At the PBEsol level, Ni5 Re1 (space group Cmmm) shows a bulk modulus B of 259 GPa. At the PET-OMAD-S (machine-learned potential) level, InAl3GaPAs4 (space group Cm) shows a bulk modulus B of 66 GPa. According to Stillinger-Weber (force field), Hg1 Se2 Zn1 (space group Cm) has a bulk modulus B of 59 GPa. According to PBEsol, Ga4 In2 P3 Sb3 (space group P3m1) has a bulk modulus B of 59 GPa. At the PET-OMat-S (machine-learned potential) level, Be1 Hg3 S4 (space group P4̄3m) shows a bulk modulus B of 57 GPa. At the PBEsol level, Cu1 W2 (space group Fmmm) shows a bulk modulus B of 262 GPa. According to MACE-MPA-0+D3(BJ) (machine-learned potential), Au2 Ge1 O3 (space group Cc) has a bulk modulus B of 58 GPa. At the PET-MAD-S 1.6 (machine-learned potential) level, Cs2SnZn2Te4 (space group C2/m) shows a bulk modulus B of 21 GPa.